Relaxed structures from a DFT study of La on Ti's site in a stack of amorphous Al2O3 between TiN(001) electrodes with 5.2 more O per nm²

They can include metastable forms and reference structures, such as a clean host or a free molecule. Learned potentials proposed many of the starting structures, and made any amorphous part.

A periodic cell (Al68LaN65O114Ti64), relaxed in r2SCAN:
312
Lattice="10.79 0 0 0 10.79 0 0.1492 -0.0123 27.499" pbc="T T T"
Ti 2.264 5.039 0.048
Ti 8.018 8.492 0.034
N 0.924 0.554 0.113
N 5.106 1.329 0.125
N 9.259 2.189 0.1
N 2.621 2.993 0.121
N 6.757 3.834 0.107
N 0.124 4.624 0.08
N 4.274 5.486 0.059
N 8.437 6.364 0.086
Ti 10.576 6.859 0.06
N 7.579 10.472 0.108
N 1.785 7.174 0.206
N 5.89 7.969 0.156
N 10.071 8.855 0.154
N 3.447 9.624 0.174
N 0.532 2.591 2.146
N 8.823 4.25 2.103
N 6.336 5.914 2.126
N 9.656 0.117 2.166
Ti 0.925 0.552 2.196
N 3.017 0.93 2.177
Ti 5.102 1.355 2.18
N 7.166 1.762 2.165
Ti 9.245 2.153 2.177
Ti 2.635 2.988 2.201
N 4.68 3.417 2.187
Ti 6.722 3.813 2.185
Ti 0.122 4.62 2.167
N 2.196 5.074 2.154
Ti 4.28 5.486 2.211
Ti 8.399 6.341 2.166
N 10.492 6.754 2.16
Ti 1.814 7.176 2.231
N 3.848 7.569 2.191
Ti 5.874 7.994 2.194
N 7.992 8.419 2.15
Ti 10.08 8.882 2.226
N 1.359 9.255 2.199
Ti 3.434 9.652 2.208
N 5.507 10.066 2.175
Ti 7.578 10.502 2.196
Ti 9.655 0.114 4.292
N 0.935 0.523 4.323
Ti 3.011 0.922 4.31
N 5.089 1.346 4.287
Ti 7.175 1.762 4.311
N 9.241 2.181 4.299
Ti 0.523 2.585 4.305
N 2.597 3.005 4.295
Ti 4.676 3.411 4.324
N 6.749 3.841 4.284
Ti 8.832 4.262 4.271
N 0.109 4.673 4.281
Ti 2.171 5.082 4.278
N 4.258 5.497 4.303
Ti 6.342 5.91 4.284
N 8.41 6.336 4.279
Ti 10.478 6.757 4.266
N 1.764 7.166 4.315
Ti 3.833 7.585 4.338
N 5.918 7.993 4.294
Ti 8.004 8.421 4.281
N 10.066 8.831 4.333
Ti 1.335 9.248 4.311
N 3.423 9.65 4.309
Ti 5.502 10.071 4.31
N 7.581 10.486 4.31
N 9.655 0.107 6.401
N 3.006 0.93 6.442
Ti 5.065 1.323 6.368
N 7.162 1.763 6.427
N 0.522 2.605 6.449
Ti 2.582 2.999 6.379
N 4.665 3.423 6.436
Ti 6.754 3.864 6.38
N 8.824 4.275 6.418
Ti 0.1 4.702 6.378
N 2.171 5.088 6.436
Ti 4.235 5.505 6.401
N 6.335 5.923 6.427
Ti 8.436 6.375 6.373
N 10.471 6.757 6.399
Ti 1.72 7.16 6.41
Ti 5.921 8 6.373
Ti 3.408 9.654 6.399
N 5.49 10.059 6.423
Ti 0.913 0.507 6.511
Ti 9.271 2.143 6.461
N 3.836 7.578 6.459
N 7.993 8.417 6.471
Ti 10.061 8.856 6.521
N 1.338 9.239 6.463
Ti 7.609 10.469 6.454
N 5.07 1.34 8.446
N 9.236 2.306 8.412
N 6.757 3.845 8.441
N 1.737 7.142 8.449
N 1.065 0.561 8.499
Ti 7.083 1.753 8.538
N 2.593 2.994 8.474
N 0.088 4.726 8.48
N 4.248 5.504 8.479
N 8.388 6.369 8.46
N 5.926 7.984 8.473
N 10.059 8.743 8.528
N 3.424 9.638 8.475
N 7.451 10.462 8.46
Ti 4.596 3.363 8.58
Ti 8.843 4.268 8.611
Ti 6.393 5.953 8.625
Ti 3.866 7.608 8.61
Ti 0.574 2.671 8.668
Ti 2.117 5.139 8.718
Ti 7.931 8.389 8.723
Ti 5.483 10.051 8.73
Ti 3.019 0.899 8.772
Ti 1.389 9.173 8.771
Ti 10.402 6.769 8.956
La 9.566 0.216 9.899
O 7.203 1.951 10.359
O 4.805 3.606 10.399
O 6.218 5.616 10.432
O 0.41 2.829 10.501
O 8.579 4.229 10.511
O 2.434 5.158 10.491
O 3.886 7.309 10.48
O 1.554 8.946 10.493
O 5.486 9.978 10.542
Al 4.336 5.505 10.624
O 3.156 0.92 10.67
Al 6.718 3.804 10.736
O 10.128 6.833 10.694
O 7.938 8.478 10.715
O 0.426 0.584 11.321
Al 9.922 3.626 11.529
Al 2.654 8.076 11.56
Al 1.83 1.711 11.7
Al 4.424 0.179 11.825
Al 9.255 7.899 11.815
Al 6.853 9.631 11.81
O 8.309 10.719 11.812
Al 7.349 1.517 12.129
O 2.612 3.246 12.229
Al 1.973 4.939 12.316
O 9.004 2.38 12.412
O 6.344 3.126 12.381
O 4.361 5.217 12.365
O 3.614 9.373 12.36
O 0.197 4.58 12.537
O 6.094 0.291 12.568
O 2.018 6.775 12.573
O 10.531 8.941 12.554
Al 4.465 3.291 12.701
Al 0.241 10.597 12.842
O 4.202 1.522 13.058
O 6.095 8.548 13.172
O 1.732 0.707 13.276
O 8.653 7.759 13.506
Al 4.449 8.785 13.8
Al 4.96 5.701 13.971
Al 9.389 2.363 14.138
O 10.079 0.472 14.18
Al 10.393 8.212 14.213
O 4.591 4.013 14.433
O 9.031 4.181 14.373
Al 10.866 4.602 14.422
O 2.032 4.946 14.385
O 6.646 6.096 14.423
O 3.933 7.165 14.362
O 1.486 8.636 14.44
O 10.738 6.489 14.506
Al 2.015 6.839 14.457
Al 7.147 7.944 14.494
O 0.252 2.799 14.58
Al 4.148 1.097 14.757
Al 1.358 1.508 14.778
O 3.91 10.078 14.942
O 8.124 1.555 15.073
O 2.884 2.248 15.198
Al 7.871 5.093 15.273
O 7.465 9.651 15.311
Al 8.932 10.66 15.42
Al 3.155 3.997 15.529
O 9.925 9.045 15.713
Al 2.316 9.572 15.655
O 1.456 0.256 15.998
O 5.352 1.436 15.99
Al 6.885 2.234 16.035
O 1.578 6.831 16.238
O 6.094 7.885 16.167
O 6.997 3.949 16.291
O 8.719 6.285 16.337
Al 10.592 6.404 16.34
O 10.774 4.672 16.403
O 4.238 5.384 16.614
Al 6.91 9.288 16.961
Al 5.378 6.596 17.122
O 2.38 3.695 17.222
O 2.818 8.825 17.201
O 8.956 0.08 17.267
Al 9.829 9.223 17.512
O 10.841 1.956 17.616
Al 0.65 3.626 17.606
Al 1.357 0.691 17.74
O 7.055 1.877 17.8
Al 1.752 7.447 17.849
O 3.363 0.819 17.873
Al 5.161 1.394 17.858
O 10.574 7.455 17.88
O 8.162 8.469 17.94
Al 8.235 6.694 17.997
O 5.709 10.164 18.004
Al 3.6 4.65 18.126
O 6.688 5.824 18.121
O 0.592 9.879 18.063
O 4.925 3.283 18.232
Al 6.887 3.826 18.174
Al 4.157 9.249 18.218
Al 9.028 1.666 18.296
O 8.756 3.544 18.398
O 4.714 7.559 18.473
O 2.339 5.922 18.576
O 0.386 3.956 19.4
O 9.168 6.154 19.462
O 1.514 0.702 19.599
Al 3.25 0.988 19.658
Al 9.46 4.407 19.736
O 1.452 7.885 19.674
O 5.078 1.241 19.802
O 4.318 5.242 19.814
Al 0.962 9.768 19.824
O 3.771 9.877 19.842
O 6.662 3.764 19.937
Al 10.446 7.415 19.879
O 9.228 1.234 20.064
Al 5.288 6.866 20.08
O 9.996 9.201 20.076
O 3.099 2.747 20.219
Al 4.921 3.252 20.18
Al 2.744 6.308 20.24
Al 5.683 10.26 20.261
O 6.234 8.486 20.352
Al 1.561 3.46 20.678
Al 8.85 10.326 21.022
O 3.789 7.456 21.11
O 7.124 0.139 21.184
O 1.882 5.128 21.249
O 6.547 6.181 21.269
O 8.932 3.916 21.373
O 1.695 9.775 21.456
Al 6.916 4.381 21.555
O 10.627 6.838 21.62
Al 3.414 9.153 21.644
Al 9.662 2.099 21.668
Al 6.982 7.834 21.805
O 0.577 2.651 21.89
O 5.37 3.421 21.95
O 8.493 8.691 22.035
O 4.937 10.054 21.952
O 9.918 0.303 22.264
Al 0.904 5.752 22.535
Al 6.043 0.401 22.68
Al 0.68 10.418 22.77
Al 9.757 7.791 22.865
O 7.272 4.626 23.297
O 4.716 1.355 23.431
O 9.021 2.43 23.392
O 1.645 0.897 23.545
Al 4.502 3.304 23.547
O 2.758 3.513 23.474
O 1.991 6.7 23.544
O 6.396 7.735 23.491
O 0.256 8.833 23.5
O 3.067 9.411 23.494
Al 1.254 2.682 23.646
Al 9.004 4.311 23.601
O 10.904 4.571 23.608
O 8.991 6.45 23.7
O 4.672 5.279 23.784
O 7.331 10.627 23.797
Al 3.314 0.35 23.999
Al 6.264 5.953 23.95
Al 1.876 8.331 24.253
Al 8.513 1.073 24.436
Al 3.209 5.817 24.529
Al 6.924 9.049 24.611
O 9.698 0.25 25.448
O 0.659 2.869 25.43
O 4.855 3.313 25.399
O 9.165 4.526 25.502
Al 0.296 4.757 25.487
Al 8.719 6.476 25.487
O 3.668 7.308 25.464
O 7.411 1.821 25.581
O 6.872 6.031 25.599
O 8.2 8.296 25.593
O 5.63 9.717 25.577
O 3.242 0.777 25.667
O 2.099 5.081 25.677
O 10.597 6.56 25.729
O 1.544 9.137 25.73
Ti 4.851 3.374 27.106
Ti 9.814 0.113 27.203
Ti 3.93 7.552 27.218
Ti 7.287 1.729 27.304
Ti 0.709 2.523 27.268
Ti 5.604 10.003 27.315
Ti 3.198 0.923 27.372
Ti 6.432 5.924 27.439
Ti 1.514 9.274 27.441
Ti 8.921 4.157 27.483

A periodic cell (Al68LaN65O114Ti64), relaxed in r2SCAN:
312
Lattice="10.79 0 0 0 10.79 0 0.1492 -0.0123 27.499" pbc="T T T"
Ti 2.249 5.054 0.049
N 4.257 5.514 0.04
Ti 8.015 8.508 0.029
N 0.918 0.568 0.111
N 5.098 1.341 0.124
N 9.249 2.202 0.098
N 2.615 3.005 0.122
N 6.744 3.848 0.107
N 0.106 4.635 0.084
N 8.427 6.379 0.084
Ti 10.564 6.872 0.059
N 5.875 7.98 0.145
N 10.063 8.868 0.15
N 7.566 10.483 0.103
N 1.779 7.188 0.199
N 3.439 9.628 0.167
N 0.524 2.605 2.14
N 8.811 4.265 2.102
N 6.325 5.931 2.122
N 7.982 8.434 2.145
N 9.647 0.132 2.158
Ti 0.92 0.565 2.193
N 3.01 0.943 2.174
Ti 5.093 1.367 2.175
N 7.156 1.776 2.161
Ti 9.235 2.168 2.174
Ti 2.628 3.004 2.2
N 4.67 3.434 2.182
Ti 6.71 3.831 2.182
Ti 0.111 4.636 2.163
N 2.187 5.09 2.153
Ti 4.269 5.51 2.209
Ti 8.388 6.359 2.162
N 10.484 6.77 2.157
Ti 1.81 7.194 2.229
N 3.839 7.585 2.197
Ti 5.86 8.007 2.186
Ti 10.074 8.896 2.223
N 1.352 9.269 2.196
Ti 3.428 9.66 2.2
N 5.497 10.08 2.171
Ti 7.567 10.514 2.192
Ti 9.647 0.13 4.284
N 0.928 0.541 4.319
Ti 3.007 0.939 4.307
N 5.081 1.362 4.284
Ti 7.163 1.779 4.304
N 9.233 2.2 4.29
Ti 0.515 2.605 4.295
N 2.59 3.022 4.292
Ti 4.667 3.429 4.323
N 6.74 3.859 4.282
Ti 8.824 4.281 4.262
N 0.1 4.691 4.276
Ti 2.164 5.099 4.274
N 4.251 5.515 4.302
Ti 6.335 5.93 4.279
N 8.402 6.355 4.278
Ti 10.47 6.776 4.262
N 1.757 7.183 4.312
Ti 3.828 7.602 4.341
N 5.912 8.011 4.291
Ti 7.996 8.438 4.276
N 10.061 8.849 4.329
Ti 1.331 9.265 4.309
N 3.417 9.667 4.306
Ti 5.497 10.087 4.312
N 7.574 10.503 4.305
N 9.652 0.128 6.385
N 2.999 0.948 6.44
Ti 5.064 1.342 6.371
N 7.152 1.78 6.418
Ti 9.253 2.161 6.444
N 0.512 2.624 6.436
Ti 2.58 3.015 6.372
N 4.659 3.44 6.437
Ti 6.747 3.885 6.383
N 8.814 4.298 6.415
Ti 0.091 4.725 6.376
N 2.166 5.109 6.431
Ti 4.232 5.523 6.404
N 6.33 5.944 6.428
Ti 8.431 6.396 6.376
N 10.465 6.782 6.395
Ti 1.714 7.183 6.404
Ti 5.923 8.018 6.376
Ti 3.401 9.675 6.397
N 5.491 10.077 6.431
Ti 7.614 10.487 6.444
Ti 0.903 0.525 6.505
N 3.833 7.598 6.459
N 7.993 8.439 6.467
Ti 10.056 8.88 6.513
N 1.334 9.26 6.463
N 5.071 1.354 8.442
N 9.177 2.316 8.373
N 6.751 3.865 8.443
N 0.085 4.765 8.445
N 1.059 0.575 8.501
Ti 7.107 1.753 8.537
N 2.585 3.008 8.476
N 4.24 5.52 8.475
N 8.386 6.393 8.459
N 1.73 7.167 8.45
N 5.933 8.009 8.469
N 10.057 8.78 8.536
N 3.426 9.655 8.477
N 7.487 10.488 8.472
Ti 0.561 2.696 8.639
Ti 4.589 3.37 8.569
Ti 8.823 4.282 8.622
Ti 6.395 5.993 8.63
Ti 3.856 7.633 8.598
Ti 2.108 5.161 8.699
Ti 7.964 8.451 8.738
Ti 5.495 10.063 8.703
Ti 3.014 0.909 8.775
Ti 1.371 9.195 8.768
Ti 10.403 6.785 8.941
La 9.656 0.361 10.016
O 0.107 2.863 10.345
O 7.196 1.957 10.367
O 4.788 3.613 10.407
O 6.192 5.639 10.426
O 8.511 4.273 10.526
O 2.42 5.161 10.482
O 3.865 7.321 10.469
O 1.539 8.994 10.504
O 5.558 9.968 10.539
Al 4.317 5.522 10.609
O 3.23 0.854 10.663
Al 6.687 3.815 10.721
O 10.149 6.842 10.688
O 7.962 8.493 10.73
O 0.573 0.77 11.474
Al 9.848 3.659 11.54
Al 2.637 8.081 11.547
Al 4.503 0.103 11.764
Al 9.282 7.906 11.806
Al 6.891 9.631 11.827
O 8.319 10.744 11.842
Al 2.172 1.553 11.992
Al 7.331 1.533 12.139
O 2.604 3.257 12.231
Al 1.944 4.942 12.287
O 3.64 9.35 12.345
O 8.97 2.387 12.423
O 6.318 3.123 12.38
O 4.364 5.229 12.353
O 0.18 4.574 12.52
O 6.093 0.296 12.612
Al 4.466 3.32 12.65
O 2.006 6.776 12.564
O 10.536 8.979 12.553
Al 0.298 10.604 12.891
O 4.09 1.486 12.954
O 6.115 8.543 13.171
O 1.825 0.532 13.472
O 8.675 7.759 13.498
Al 4.464 8.763 13.793
Al 4.963 5.686 13.966
Al 9.394 2.359 14.137
O 10.125 0.49 14.221
Al 10.406 8.208 14.212
O 4.582 3.988 14.404
O 9.041 4.173 14.368
Al 0.085 4.594 14.41
O 2.028 4.938 14.372
O 6.654 6.08 14.407
O 3.938 7.149 14.355
O 1.492 8.617 14.444
O 10.744 6.481 14.499
Al 2.02 6.825 14.452
Al 7.165 7.929 14.488
O 0.268 2.79 14.558
Al 4.111 1.068 14.707
Al 1.307 1.462 14.868
O 3.933 10.049 14.94
O 8.128 1.54 15.064
O 2.862 2.228 15.174
Al 7.876 5.08 15.266
O 7.482 9.639 15.308
Al 8.943 10.654 15.428
Al 3.149 3.974 15.506
O 9.939 9.044 15.712
Al 2.336 9.554 15.652
O 5.326 1.433 15.942
Al 6.87 2.213 16.01
O 1.469 0.214 16.065
O 1.584 6.816 16.236
O 6.108 7.866 16.153
O 6.999 3.929 16.27
O 8.727 6.277 16.321
Al 10.6 6.39 16.334
O 10.777 4.655 16.393
O 4.254 5.374 16.593
Al 6.912 9.272 16.951
Al 5.395 6.58 17.113
O 2.39 3.691 17.204
O 2.83 8.808 17.207
O 8.972 0.073 17.271
Al 9.84 9.212 17.515
O 10.866 1.938 17.611
Al 0.662 3.613 17.592
Al 1.373 0.666 17.786
Al 5.152 1.38 17.837
O 7.036 1.857 17.774
Al 1.752 7.438 17.849
O 3.359 0.827 17.889
O 10.579 7.443 17.875
O 8.168 8.457 17.932
Al 8.243 6.68 17.983
O 5.705 10.155 17.973
Al 3.612 4.647 18.109
O 6.705 5.798 18.096
O 0.593 9.859 18.103
O 4.926 3.275 18.222
Al 6.888 3.804 18.154
Al 4.173 9.224 18.224
Al 9.043 1.646 18.299
O 8.758 3.51 18.381
O 4.747 7.544 18.472
O 2.358 5.916 18.567
O 0.387 3.937 19.381
O 9.173 6.13 19.442
O 1.528 0.686 19.633
Al 3.268 0.974 19.675
Al 9.458 4.382 19.719
O 1.451 7.856 19.686
O 5.094 1.232 19.797
O 4.328 5.232 19.813
O 3.792 9.863 19.843
O 6.674 3.759 19.922
Al 10.44 7.397 19.881
Al 0.963 9.748 19.859
O 9.254 1.221 20.071
Al 5.298 6.86 20.091
O 9.996 9.18 20.094
O 3.112 2.736 20.23
Al 4.931 3.252 20.169
Al 2.746 6.304 20.238
Al 5.696 10.262 20.274
O 6.247 8.488 20.366
Al 1.564 3.449 20.653
O 3.803 7.447 21.108
Al 8.875 10.316 21.05
O 7.143 0.141 21.194
O 1.87 5.115 21.225
O 6.573 6.176 21.261
O 8.943 3.895 21.358
Al 6.938 4.371 21.543
O 1.719 9.753 21.474
O 10.595 6.823 21.615
Al 9.697 2.085 21.679
Al 3.432 9.142 21.66
Al 7.013 7.829 21.807
O 0.609 2.666 21.903
O 5.385 3.41 21.94
O 4.94 10.078 21.958
O 8.512 8.701 22.069
O 9.973 0.288 22.273
Al 0.871 5.733 22.505
Al 6.055 0.421 22.681
Al 0.73 10.384 22.821
Al 9.786 7.797 22.895
O 7.282 4.617 23.288
O 4.722 1.378 23.437
O 9.027 2.42 23.388
O 1.698 0.923 23.532
O 1.988 6.642 23.492
O 6.397 7.74 23.482
O 0.317 8.791 23.529
O 3.096 9.399 23.508
Al 4.544 3.313 23.553
O 2.776 3.647 23.558
Al 9.003 4.297 23.617
O 10.893 4.563 23.61
Al 1.283 2.709 23.664
O 8.983 6.457 23.706
O 4.708 5.272 23.766
O 7.33 10.639 23.804
Al 6.283 5.959 23.941
Al 3.345 0.335 24.011
Al 2.008 8.235 24.325
Al 8.513 1.078 24.448
Al 3.146 5.627 24.422
Al 6.92 9.055 24.605
O 0.658 2.87 25.431
O 4.856 3.326 25.405
O 3.53 7.277 25.381
O 9.7 0.255 25.451
O 9.154 4.527 25.503
Al 0.27 4.759 25.498
Al 8.711 6.486 25.489
O 7.406 1.836 25.579
O 6.868 6.041 25.595
O 8.194 8.307 25.59
O 5.61 9.708 25.563
O 3.253 0.789 25.669
O 2.06 5.081 25.695
O 10.586 6.565 25.731
O 1.558 9.16 25.723
Ti 4.843 3.392 27.114
Ti 3.887 7.544 27.137
Ti 9.807 0.126 27.209
Ti 7.275 1.74 27.304
Ti 0.7 2.533 27.278
Ti 5.588 10.001 27.307
Ti 3.192 0.941 27.375
Ti 6.418 5.948 27.437
Ti 1.504 9.291 27.43
Ti 8.909 4.169 27.495

A periodic cell (Al68LaN65O114Ti64), relaxed in r2SCAN:
312
Lattice="10.79 0 0 0 10.79 0 0.1492 -0.0123 27.499" pbc="T T T"
N 4.256 5.496 0.045
Ti 8.015 8.491 0.035
N 0.916 0.551 0.117
N 5.097 1.323 0.129
N 9.249 2.184 0.105
N 2.612 2.987 0.127
N 6.745 3.83 0.112
N 0.104 4.617 0.092
Ti 2.248 5.037 0.054
N 8.426 6.361 0.091
Ti 10.562 6.854 0.067
N 7.567 10.466 0.109
N 1.777 7.17 0.205
N 5.874 7.961 0.151
N 10.062 8.851 0.157
N 3.438 9.61 0.171
N 0.522 2.585 2.15
N 8.811 4.245 2.108
N 6.324 5.911 2.126
N 9.646 0.112 2.168
Ti 0.918 0.546 2.2
N 3.008 0.923 2.179
Ti 5.092 1.347 2.182
N 7.155 1.757 2.167
Ti 9.235 2.147 2.182
Ti 2.626 2.984 2.204
N 4.669 3.414 2.186
Ti 6.71 3.81 2.187
Ti 0.109 4.614 2.171
N 2.185 5.07 2.159
Ti 4.269 5.49 2.214
Ti 8.387 6.338 2.169
N 10.483 6.75 2.164
Ti 1.808 7.173 2.235
N 3.837 7.564 2.203
Ti 5.858 7.988 2.192
N 7.981 8.414 2.152
Ti 10.072 8.877 2.23
N 1.35 9.249 2.203
Ti 3.424 9.639 2.204
N 5.496 10.06 2.175
Ti 7.567 10.495 2.197
Ti 9.646 0.108 4.294
N 0.927 0.518 4.326
Ti 3.005 0.917 4.312
N 5.08 1.341 4.289
Ti 7.165 1.757 4.313
N 9.232 2.176 4.303
Ti 0.515 2.581 4.308
N 2.589 3 4.298
Ti 4.667 3.407 4.326
N 6.739 3.836 4.286
Ti 8.823 4.257 4.274
N 0.1 4.668 4.285
Ti 2.162 5.077 4.281
N 4.249 5.493 4.305
Ti 6.333 5.906 4.285
N 8.4 6.331 4.282
Ti 10.469 6.753 4.269
N 1.755 7.161 4.319
Ti 3.824 7.581 4.344
N 5.909 7.989 4.295
Ti 7.995 8.416 4.282
N 10.058 8.826 4.337
Ti 1.327 9.243 4.314
N 3.415 9.645 4.311
Ti 5.494 10.066 4.312
N 7.572 10.48 4.312
N 9.648 0.102 6.403
N 2.999 0.925 6.445
Ti 5.058 1.318 6.371
N 7.155 1.758 6.43
Ti 2.574 2.994 6.381
N 4.658 3.418 6.438
Ti 6.747 3.859 6.383
N 8.816 4.271 6.421
Ti 0.092 4.697 6.381
N 2.164 5.084 6.439
Ti 4.228 5.499 6.404
N 6.327 5.918 6.43
Ti 8.428 6.37 6.377
N 10.463 6.753 6.402
Ti 1.712 7.155 6.414
Ti 5.915 7.995 6.377
Ti 3.401 9.65 6.403
N 5.483 10.054 6.425
Ti 0.906 0.502 6.514
Ti 9.264 2.138 6.463
N 0.515 2.6 6.452
N 3.829 7.573 6.464
N 7.986 8.412 6.473
Ti 10.053 8.852 6.525
N 1.331 9.234 6.467
Ti 7.602 10.464 6.456
N 5.065 1.335 8.449
N 9.229 2.301 8.414
N 6.752 3.839 8.444
N 1.059 0.555 8.502
Ti 7.078 1.747 8.541
N 2.587 2.989 8.477
N 0.082 4.721 8.482
N 4.242 5.499 8.482
N 8.382 6.365 8.463
N 1.731 7.137 8.453
N 5.921 7.98 8.475
N 10.053 8.739 8.532
N 3.418 9.633 8.479
N 7.447 10.457 8.463
Ti 4.59 3.357 8.584
Ti 8.837 4.263 8.614
Ti 6.388 5.948 8.629
Ti 3.86 7.603 8.611
Ti 0.568 2.666 8.671
Ti 2.111 5.134 8.72
Ti 7.926 8.386 8.728
Ti 5.479 10.046 8.733
Ti 3.014 0.894 8.776
Ti 1.383 9.168 8.775
Ti 10.396 6.764 8.959
La 9.564 0.215 9.909
O 7.201 1.944 10.363
O 4.801 3.601 10.402
O 6.213 5.611 10.435
O 0.398 2.824 10.499
O 8.574 4.224 10.515
O 2.431 5.152 10.493
O 3.882 7.303 10.482
O 1.551 8.943 10.498
O 5.486 9.973 10.546
Al 4.331 5.5 10.627
O 3.155 0.913 10.674
Al 6.714 3.798 10.738
O 10.124 6.827 10.697
O 7.937 8.474 10.72
O 0.427 0.584 11.332
Al 9.918 3.622 11.534
Al 2.652 8.071 11.563
Al 1.836 1.701 11.711
Al 4.424 0.173 11.829
Al 9.255 7.894 11.82
Al 6.853 9.625 11.816
O 8.308 10.714 11.819
Al 7.347 1.512 12.133
O 2.61 3.24 12.232
Al 1.973 4.934 12.319
O 9.003 2.373 12.416
O 6.342 3.121 12.384
O 4.359 5.211 12.369
O 3.615 9.366 12.362
O 0.197 4.574 12.54
O 6.093 0.285 12.574
O 2.019 6.769 12.576
O 10.532 8.935 12.558
Al 4.465 3.286 12.704
Al 0.249 10.588 12.849
O 4.201 1.517 13.061
O 6.098 8.542 13.177
O 1.74 0.695 13.285
O 8.656 7.752 13.511
Al 4.451 8.779 13.803
Al 4.961 5.695 13.975
Al 9.392 2.355 14.141
O 10.089 0.464 14.188
Al 10.396 8.206 14.218
O 4.592 4.006 14.435
O 9.035 4.173 14.374
Al 0.079 4.595 14.424
O 2.034 4.94 14.388
O 6.648 6.088 14.426
O 3.935 7.159 14.365
O 1.49 8.631 14.442
O 10.744 6.484 14.508
Al 2.017 6.833 14.46
Al 7.15 7.937 14.499
O 0.256 2.792 14.582
Al 4.149 1.091 14.76
Al 1.358 1.496 14.786
O 3.915 10.071 14.945
O 8.132 1.545 15.079
O 2.884 2.24 15.203
Al 7.874 5.085 15.274
O 7.474 9.644 15.317
Al 8.942 10.652 15.428
Al 3.157 3.989 15.532
O 9.933 9.038 15.721
Al 2.324 9.561 15.661
O 1.464 0.244 16.006
O 5.354 1.429 15.993
Al 6.891 2.222 16.039
O 1.582 6.83 16.242
O 6.1 7.878 16.171
O 7.004 3.938 16.291
O 8.725 6.278 16.335
Al 10.597 6.399 16.343
O 10.779 4.665 16.402
O 4.246 5.38 16.615
Al 6.918 9.28 16.966
Al 5.388 6.588 17.127
O 2.386 3.693 17.227
O 2.832 8.816 17.207
O 8.966 0.071 17.278
Al 9.839 9.217 17.523
O 10.852 1.943 17.617
Al 0.654 3.615 17.599
Al 1.37 0.68 17.748
O 7.058 1.867 17.804
O 3.369 0.817 17.881
Al 5.167 1.386 17.862
Al 1.756 7.445 17.856
O 10.58 7.447 17.886
O 8.169 8.459 17.944
Al 8.241 6.684 17.995
O 5.718 10.156 18.007
Al 3.609 4.649 18.129
O 6.698 5.809 18.116
O 0.606 9.867 18.075
O 4.931 3.279 18.237
Al 6.894 3.817 18.173
Al 4.171 9.236 18.226
Al 9.04 1.655 18.307
O 8.762 3.528 18.398
O 4.735 7.551 18.483
O 2.353 5.922 18.578
O 0.386 3.942 19.39
O 9.172 6.141 19.456
O 1.523 0.699 19.608
Al 3.261 0.976 19.668
Al 9.462 4.395 19.736
O 1.455 7.874 19.686
O 5.091 1.236 19.805
O 4.326 5.235 19.824
Al 0.969 9.764 19.842
O 3.786 9.868 19.846
O 6.675 3.76 19.938
Al 10.445 7.408 19.88
O 9.253 1.228 20.08
Al 5.296 6.862 20.096
O 10.001 9.195 20.078
O 3.111 2.736 20.234
Al 4.932 3.248 20.18
Al 2.747 6.306 20.247
Al 5.698 10.258 20.269
O 6.247 8.484 20.37
Al 1.563 3.448 20.654
Al 8.876 10.32 21.047
O 3.8 7.45 21.116
O 7.143 0.137 21.193
O 1.873 5.112 21.233
O 6.567 6.176 21.273
O 8.951 3.907 21.379
O 1.718 9.772 21.465
Al 6.931 4.374 21.555
O 10.605 6.827 21.614
Al 9.699 2.083 21.684
Al 3.428 9.148 21.654
Al 7.015 7.828 21.81
O 0.612 2.662 21.906
O 5.383 3.408 21.95
O 4.939 10.075 21.957
O 8.518 8.697 22.061
O 9.97 0.287 22.279
Al 0.87 5.731 22.508
Al 6.055 0.414 22.68
Al 0.73 10.384 22.819
Al 9.791 7.795 22.892
O 7.28 4.616 23.298
O 4.724 1.372 23.442
O 9.027 2.415 23.392
O 1.697 0.922 23.538
O 1.984 6.635 23.501
O 6.404 7.737 23.488
O 0.32 8.791 23.527
O 3.092 9.397 23.506
Al 4.545 3.306 23.561
O 2.776 3.644 23.57
Al 9.006 4.293 23.604
O 10.897 4.555 23.613
Al 1.283 2.706 23.664
O 8.992 6.452 23.706
O 4.708 5.264 23.778
O 7.331 10.631 23.806
Al 6.281 5.957 23.946
Al 3.344 0.331 24.012
Al 2.008 8.232 24.325
Al 8.516 1.069 24.447
Al 3.141 5.614 24.426
Al 6.924 9.05 24.61
O 0.656 2.858 25.435
O 4.857 3.311 25.413
O 3.529 7.267 25.386
O 9.699 0.243 25.456
O 9.154 4.516 25.505
Al 0.268 4.748 25.501
Al 8.713 6.475 25.489
O 7.409 1.821 25.584
O 6.87 6.032 25.6
O 8.196 8.296 25.597
O 5.614 9.699 25.571
O 3.252 0.772 25.674
O 2.057 5.069 25.703
O 10.585 6.552 25.739
O 1.554 9.145 25.728
Ti 4.842 3.374 27.122
Ti 3.885 7.526 27.141
Ti 9.806 0.109 27.212
Ti 7.275 1.721 27.307
Ti 0.699 2.517 27.277
Ti 5.587 9.984 27.315
Ti 3.191 0.922 27.379
Ti 6.418 5.933 27.44
Ti 1.502 9.272 27.435
Ti 8.906 4.151 27.492
